Q: What does r²SCAN give for boron-doped P6₃mc ZnO with 1.39% substitution on the zinc sublattice (5.9×10²⁰ dopant atoms/cm³) (periodic dopants in charge state q = 0, undoped lattice parameters from r2SCAN, w/o SOC) (remark: the same calculation in HSE06 missed its lab check)?
A: The calculated bandgap shift upon doping, measured between the host-like band edges is -0.017 eV.

Task: estimate the r2SCAN+rVV10//rev-vdW-DF2 result for the reaction O2* → 2 O* on Rh(211) precovered with 1.7 (MeCp) per nm² (1.78 nm² cell) (remark: not checked against measurements; the layer rearranges into a lower form than its reference; it may split as it lands; the layer has a lower arrangement that the search missed; the slab's lower magnetic state isn't used).
Answer: Δ_rE for separately adsorbed species -2.53 eV

Task: estimate the RPBE//rev-vdW-DF2 result for the reaction IrCp(CO)2* → Ir(CO)2* + (Cp)* on Ir(211) precovered with 7.7 O per nm² (1.82 nm² cell) (remark: the barrier may be too high, as the path starts above the reactants' lowest state; no saddle was found on the path; the clean surface's value is doubtful).
Answer: shift in the gas-referenced energy maximum of the proposed path relative to the clean surface 3.97 eV

Q: What does HSE06 give for a Zn vacancy with added 2 H near the interface of amorphous Al2O3 on ZnO(11-20) (2.3 Å into the ZnO from interface 1) (remark: one site in one model; shallow levels aren't counted)?
A: The q(E_F = E_VBM), ZnO is 2 e and the most stable defect charge when the Fermi energy is at the bottom of the ZnO conduction band is 0.00 e.